1. Ce2Ir3PdSi4 (P-4m2), under 2.5 GPa: PBEsol ΔV/V -1.368 %
2. In4Al2NAs5 (P3m1), under 1.5 GPa: r2SCAN ΔV/V -2.068 %
3. Mo3VSe3Te5 (P3m1), at 1.5 GPa: r²SCAN+rVV10 ΔV/V -3.569 %
4. AuAgIn2 (P3m1), under 4 GPa: r2SCAN ΔV/V -7.081 %
5. Rh5Ni2 (I4/mmm), at 6 GPa: PBEsol ΔV/V -2.139 %
6. HfTi5C4 (P3m1), at 16 GPa: r2SCAN ΔV/V -8.667 %
7. Y2ScNi9 (R-3m), under 1.5 GPa: PBEsol ΔV/V -0.966 %
8. MgTcF6 (R-3), at 10 GPa: r2SCAN ΔV/V -17.45 %